Compound, Case, Method, Remark, "Et − Ev (+2/+1), InP [eV]"
O-vacancy defect close to the Al2O3-on-InP(001) interface (InP termination: In), "3.5 Å into the amorphous Al2O3 from interface 1, the upper cation-terminated (001) face of InP against Al2O3, at a site bonded to 3 Al", TASK, one site in one model; one charge is only metastable; includes a wider rearrangement of the stack; a lower structure may be missing; the same calculation in HSE06 missed its lab check, 2.67